Simulation summary

Formula & Symmetry & Theory & Interband contribution to ε2 at 3 eV & Interband contribution to ε2 at 5 eV \\
\hline
AuCaGa₃ & I4mm & DFT (r2SCAN) & 17 & 5.0 \\